First-principles data

With HSE06 hybrid DFT, we obtain for O interstitial near the amorphous HfO2/amorphous InGaZn4O7 interface (1.0 Å from interface 2 in a-InGaZn4O7, bonded to 2 O for q = +2 and to 2 Hf + 1 Zn for q = -2) (remark: one site in one model; shallow levels aren't counted; includes a wider rearrangement of the stack; the defect moves or rebonds away from this site; its depth differs with its charge) a q(EF = E_VBM), a-InGaZn4O7 of 2 e and a stable defect charge for the Fermi level at the bottom of the conduction band of amorphous InGaZn4O7 of -2 e.